First-principles data

ScBiFe2O6 (R3) by r2SCAN (remark: not the ground state; doubtful: the average over energy may be far from the value at the Fermi level itself, and can even change the other way) → N(E) within ~0.4 eV of EF 0.014 states/eV per atom
NbWS2Se2 (P3m1), neutral vacant selenium site (next to 3 W), supercell size: 24 atoms by PBEsol → N(E) within ~0.4 eV of EF 0.447 states/eV per atom
PdAu2Cu5 (P4/mmm), Li substituting for Au (next to 8 Cu and 4 Pd), 1 in 8 by LDA → N(E) within ~0.4 eV of EF 0.283 states/eV per atom
MnFe2Pt4Ni5 (P4mm) by PBEsol → N(E) within ~0.4 eV of EF 0.905 states/eV per atom, near-EF spin polarization -33.08 %, maximum local spin moment 3.434 Bohr magnetons
Be4TiV (F-43m) by LDA → N(E) within ~0.4 eV of EF 0.881 states/eV per atom, near-EF spin polarization -15.69 %, maximum local spin moment 0.683 Bohr magnetons
W4Ge3Si5 (Cm), Mo substituting for W (site 2 of 4), 1 in 12 by PBEsol → N(E) within ~0.4 eV of EF 0.177 states/eV per atom
RuCuAl4 (R-3m), substitutional silicon on the aluminum site (next to 1 Cu and 3 Ru), 1 of 16 replaced by LDA (remark: doubtful: the average over energy may be far from the value at the Fermi level itself, and can even change the other way) → N(E) within ~0.4 eV of EF 0.376 states/eV per atom
HfTiSi2 (P2_1/m), neutral hafnium self-interstitial, supercell size: 32 atoms by optB88-vdW → N(E) within ~0.4 eV of EF 0.393 states/eV per atom
Zr2Ta5C7 (P-1), neutral zirconium antisite on the tantalum site (site 3 of 3), supercell size: 28 atoms by PBE → N(E) within ~0.4 eV of EF 0.283 states/eV per atom
RuMo3Si8 (Cmmm) by PBE → N(E) within ~0.4 eV of EF 0.334 states/eV per atom
zirconium mononitride (Cmcm), neutral vacant zirconium site, biaxially strained by +2.25% in the (10-10) plane, cell of 32 atoms by LAK → N(E) within ~0.4 eV of EF 0.292 states/eV per atom
ZrTa5C6 (P-3m1) by PBE → N(E) within ~0.4 eV of EF 0.309 states/eV per atom
In3AlAsSb3 (R3m), neutral As-on-Al antisite, 32-atom cell by BLYP → N(E) within ~0.4 eV of EF 0.482 states/eV per atom
HfWCN (P3m1) by PBE → N(E) within ~0.4 eV of EF 0.369 states/eV per atom
Au2PTe3I2 (Pm), substitutional selenium on the tellurium site (site 3 of 3), -1% biaxial strain in the (001) plane (indexed on the ordered cell), 16.7% Se doping by LAK (remark: doubtful) → N(E) within ~0.4 eV of EF 0.351 states/eV per atom
TiHfCN (R3m), substitutional lead on the hafnium site, 1 of 7 replaced by PBEsol → N(E) within ~0.4 eV of EF 0.317 states/eV per atom